Computed values

Ga$_{15}$GdAs$_{16}$ (I-43m), (211) face by r2SCAN (remark: may be polar) → surface energy 0.90 J/m2
Sn$_6$Cu$_3$Ir$_8$Zr$_7$Sc$_3$Li$_4$Sb$_4$ (Pm), (001) face by r2SCAN → surface energy 1.39 J/m2
Ti10O19 (C2/m), (001) surface by r2SCAN → surface energy 0.69 J/m2
Li$_3$B$_3$Te$_2$O$_{12}$ (Ia-3d), (110) face by r2SCAN (remark: may be polar) → surface energy 1.02 J/m2
MnSbS$_2$Br (C2/m), (101) face by r2SCAN+U+rVV10 → surface energy 0.35 J/m2
CuZr$_2$Sb$_3$ (P-4m2), (001) face by r2SCAN → surface energy 0.68 J/m2
titanium(IV) nitrate (P2$_1$/c), (110) face by r2SCAN+rVV10 → surface energy 0.13 J/m2
B20 RuGe, (100) face by r2SCAN → surface energy 1.77 J/m2
CuLuS$_2$ (Pnma), (001) face by r2SCAN → surface energy 0.59 J/m2
LiGa2PN4 (I-4), (103) surface by r2SCAN → surface energy 2.16 J/m2
Al$_7$In$_3$Sb$_{10}$ (C222), (101) face by r2SCAN+rVV10 → surface energy 0.70 J/m2
ZnIrZr (Cmcm), (001) face by LDA → surface energy 1.69 J/m2
LaCo2Si2 (P21/c), (001) surface, no spin by r2SCAN → surface energy 1.66 J/m2
Nb$_4$O$_5$ (P4$_2$/nmc), (110) face by r2SCAN+rVV10 → surface energy 2.07 J/m2
stannite Cu2HgSiTe4 (I-42m), (102) surface by r2SCAN+rVV10 → surface energy 0.48 J/m2
Bi$_4$Ca$_{12}$K$_3$Se$_3$Br$_9$ (R32), (02-21) face by r2SCAN → surface energy 0.28 J/m2
GaInTl$_2$Te$_4$ (I-42m), (321) face by r2SCAN+rVV10 → surface energy 0.38 J/m2
Mg3(PO4)2 (P21/c), (120) surface by r2SCAN → surface energy 0.76 J/m2
Sc$_2$Ca$_7$O$_{10}$ (P-1), (-221) face by r2SCAN → surface energy 0.84 J/m2
Al$_2$SrC$_2$ (I4/mmm), (001) face by r2SCAN → surface energy 1.01 J/m2
Os$_4$GeSi$_3$ (R3), (10-14) face by r2SCAN (remark: may be polar) → surface energy 2.28 J/m2
hexagonal BaTiO3 (P63/mmc), (10-13) surface by r2SCAN → surface energy 1.22 J/m2
CaLaSbO (P4/nmm), (001) surface by r2SCAN+rVV10 → surface energy 0.54 J/m2
Ta$_3$HfSi$_2$ (Cmmm), (110) face by r2SCAN → surface energy 2.61 J/m2
Ti$_3$Cu$_4$O$_8$ (R-3m), (10-11) face by r2SCAN (remark: may be polar) → surface energy 0.92 J/m2
BeSrGeO$_4$ (P6$_3$), (11-20) face by r2SCAN (remark: perhaps lowered by a distortion) → surface energy 1.33 J/m2
Ta$_4$Ir$_4$Sr$_7$NaO$_{24}$ (P1), (11-1) face by r2SCAN → surface energy 1.48 J/m2
AuCs$_2$H$_2$ (I4/mmm), (301) face by r2SCAN+rVV10 → surface energy 0.20 J/m2
HgZn4BeTe6 (C222), (510) surface by r2SCAN+rVV10 → surface energy 0.47 J/m2
Hg$_2$Zr$_3$N$_2$ (R-3m), (0001) face by r2SCAN → surface energy 0.81 J/m2
Pt3AlGeSi (P21/c), (20-1) surface by r2SCAN → surface energy 1.46 J/m2
thorium molybdate (P2$_1$/c), (101) face by r2SCAN → surface energy 0.58 J/m2